When Ta6Cr5Fe in No. 71 is calculated with r2SCAN, the states at Fermi level with spin-orbit coupling is 0.61 per eV per atom and the cohesive energy with spin-orbit coupling is 5.55 eV/atom.

When Ti2NbTe in P4/mmm is calculated with r2SCAN, the states at Fermi level with spin-orbit coupling is 0.67 per eV per atom.

We ran r2SCAN on Ga4Sn in No. 12 and found that its states at Fermi level with spin-orbit coupling is 0.31 per eV per atom.

When Na2Li3IrO6 in No. 12 is calculated with r2SCAN, the states at Fermi level with spin-orbit coupling is 0.38 per eV per atom and the cohesive energy with spin-orbit coupling is 4.06 eV/atom.